solid Nd(C5H4SiMe3)3 (C5H4SiMe3 has SMILES C[Si](C)(C)c1cc[cH-]c1), molecular crystal, space group Pbca, 8 formula units per primitive cell by rev-vdW-DF2 -> average length of the Nd–C bonds 2.776 Å, shortest intermolecular C···H distance 2.69 Å, shortest H···H contact between neighboring molecules 2.20 Å, shortest C···C contact between neighboring molecules 3.46 Å